DFT results

Crystal; Case; Method; Remark; Core-level C 1s binding-energy shift (relative to C bonded to 3 H and O in gaseous SiPh(OMe)3) [eV]
a-SiO₂ functionalized with OH at 4.1 groups/nm²; "C atom (in C8H11O2Si; bonded to 3 H and O; one of 2 alike) of the adsorbed product of the step O-H* + SiPh(OMe)3 → O-SiPh(OMe)2* + MeOH, coverage = 0.69/nm2"; HSE06 ΔSCF on r2SCAN+rVV10 geometries; "not checked against measurements; one small patch, and a learned potential made the glass; the surface is metastable, as it has a lower form; the product may have lower forms"; 0.26